Formula & Space group & Case & Theory & Remark & Result \\
\hline
GaN (space group P6_3mc) doped with 6.1×10²⁰ cm⁻³ of Sn replacing 1.39% of the N atoms & - & without spin-orbit coupling, periodic arrangement of neutral dopant atoms, undoped bulk r2SCAN cell dimensions & LAK on r2SCAN geometries & not checked against measurements & magnetic moment per dopant 1 μB; magnetic moment on Sn 0.33 μB; magnetic moment on Sn's neighbors 0.15 μB \\
pristine W(110) slab & - & band of the W-O stretch of O bonded to Mo and three W (mixed with the Mo-O stretch of O bonded to Mo and three W; the highest in wavenumber of 3 such; one mode per cell) at the reacting site after the step MoO2Cl* → MoO2* + Cl* (earlier: MoO2Cl2 dissociates at its bond to Cl), 1.1 nm² surface cell & rev-vdW-DF2 & other bonds also changed, which the equation doesn't show; the product may have lower forms & mean length of the stretching bonds 2.127 Å \\
HfZrO4 & Pc & F on O's site next to Sc on Hf's site, polar orthorhombic phase, Hf and Zr in alternate (001) planes, charge -1, spin 1/2, on the O site with 2 Hf and 1 Zr at a mean 2.11 Å, about C1 symmetry, nucleus: O with 2 Hf at 2.03 to 2.16 Å and 1 Zr at 2.12 Å, 3.51 Å from the atom with the most spin & hybrid DFT (HSE06) & - & net p spin on the atom (in its PAW sphere) 0.015 electrons \\
gas-phase protolysis Ir(EtCp)(CO)2 + N2H4 → Ir(NH2NH)(CO)2 + EtCpH & - & EtCpH: 1-ethylcyclopentadiene & ωB97M-V//ωB97X-D3(BJ) & - & Eckart tunneling factor at the highest transition state (100 °C) 1.1; Eckart tunneling factor at the highest transition state (200 °C) 1; Eckart tunneling factor at the highest transition state (300 °C) 1; Eckart tunneling factor at the highest transition state (400 °C) 1 \\
bare Al(111) & - & band of the Al-O stretch of O bonded to Al and Mo (mixed with the antisymmetric Al-O stretch of O bonded to three Al; one mode per cell) at the reacting site after the step MoO2Cl2 → MoOCl2* + O*, 1.1 nm² cell & rev-vdW-DF2 & not checked against measurements; the product may have lower forms & infrared intensity (per cell, field normal to the surface) 0.0 km/mol \\
Sb-for-Si substitution near the Si$_4$O$_5$N$_2$/Si(001) interface & - & 1.2 Å into the amorphous Si4O5N2 from interface 2, at a site bonded to 1 N + 3 O, Fermi level at the VBM of Si, against rhombohedral Sb and Si & HISS & one site in one model; not checked against measurements & formation energy (charge -1) 6.79 eV \\
wurtzite GaN & P63mc & In on Ga's site next to interstitial Ga, charge +1, atom: N with 3 Ga at 1.92 to 1.94 Å and 1 In at 2.11 Å, 2.1 Å from the defect & r2SCAN ΔSCF & such values missed their lab check & core-level N 1s binding-energy shift (relative to the perfect crystal) 0.20 eV; initial-state part of the N 1s shift (relative to the perfect crystal) 0.29 eV; final-state (screening) part of the N 1s shift (relative to the perfect crystal) -0.09 eV \\
pristine niobium (100) surface & - & recoil ejection of Nb from the surface, Nb at the very top of the surface launched straight out along the normal, 9×Nb-Nb bonds, A = 0.87 nm², T = 0 K & r2SCAN molecular dynamics & this method missed its lab check on differences between elements' cohesive energies; from the kinematics of one elastic head-on hit from behind, so not a sputtering threshold & minimum He ion energy to give the threshold recoil 46.8 eV; minimum Ne ion energy to give the threshold recoil 12.6 eV; minimum Ar ion energy to give the threshold recoil 8.82 eV; minimum Kr ion energy to give the threshold recoil 7.44 eV; minimum Xe ion energy to give the threshold recoil 7.64 eV; minimum electron energy to give the threshold recoil 252 keV \\
Hf(NMe2)4 adsorbed on bare monoclinic ZrO2(001) & - & coverage 0.93 per nm², intact & HSE06-D3//r2SCAN+rVV10 & not checked against measurements; partly dissociated, with a bond stretched by over 18%; the clean slab may have lower forms & adsorption energy (negative if bound) -4.88 eV \\
wurtzite aluminum nitride & No. 186 & nearest-neighbor Ge$_{Al}$–H$_{i}$ pair, charge -1, spin 1/2, about Cs symmetry, nucleus: N with 3 Al at 1.85 to 1.89 Å and 1 Ge at 2.01 Å, 2.01 Å from the atom with the most spin, mean of 2 alike & DD-PBE0 on HSE06 geometries & this charge is never the stable one & isotropic ¹⁴N hyperfine coupling a 39.5 MHz; axial ¹⁴N hyperfine coupling b (A∥ = a + 2b) 4.71 MHz; quadrupole coupling eQVzz/h of ¹⁴N 1.33 MHz; net spin on the atom (in its Voronoi cell) 0.102 electrons \\
4H-silicon carbide & - & nearest-neighbor N$_{C}$–Si$_{C}$ pair, 4H polytype, charge 0, spin 1/2, on the hexagonal site of C and the quasi-cubic site of C, about Cs symmetry, nucleus: Si with 4 Si at 2.15 to 2.19 Å, part of the defect, 2.17 Å from the atom with the most spin & DD-PBE0 on HSE06 geometries & this charge is never the stable one & net spin on the atom (in its Voronoi cell) 0.009 electrons \\
Si vacancy near the SiO$_2$/Si(111) interface & - & 4.7 Å into Si from interface 2, 4-fold Si-coordinated site & DFT (r2SCAN) & one site in one model; one charge is only metastable; the same calculation in HSE06 missed its lab check & transition level above valence band of Si (+1/0) -0.21 eV; transition level above valence band of Si (-1/-2) 1.13 eV \\
a-Ga-Zn-O (cation ratio Ga:Zn = 1:1) & - & O atom (bonded to 2 Ga and 1 Zn at 1.87 to 1.96 Å), undefected host, quenched structure no. 7 & r2SCAN with semicore states & such values missed their lab check; a learned potential made the glass & quadrupole coupling C_Q of ¹⁷O 6.42 MHz \\
ZnS (zinc sulphide) & No. 186 & B4 structure, fully relaxed (pure) shear in the (0001)[1-100] system & DFT (r2SCAN) & - & lowest phonon frequency (over a small supercell's wavevectors without the translations, negative if imaginary, at 28% shear strain) 0.69 THz \\
the reaction Si3H8* → SiH3SiH2SiH2* + H* on Si-terminated CoSi2(111) precovered with 2.7 Me-amd per nm² & - & 1.49 nm² cell, Me-amd: N,N'-dimethylacetamidinate & rev-vdW-DF2 & the layer has a lower arrangement that the search missed & Si-H distance in the transition state (breaking bond) 1.72 Å; magnitude of the transition state's imaginary frequency (rigid slab) 444 cm-1; net Bader charge on the adsorbate in the transition state -0.40 e; zero-point correction to the forward barrier -0.07 eV \\
α-cristobalite SiO2(101) with 4.9 single silanols per nm² & - & gain peak (mostly the O-H stretch of weakly hydrogen-bonded OH bonded to Si; the higher in wavenumber of 2 such) in the infrared difference spectrum (after less before, reacting groups only, field normal to the surface, 20 cm-1 line width) of the step O-H* + MoCl5 → O-MoCl4* + HCl, 1.6 nm² cell & r2SCAN+rVV10 & such values missed their lab check in r2SCAN+rVV10; the product may have lower forms & harmonic wavenumber 3731 cm-1 \\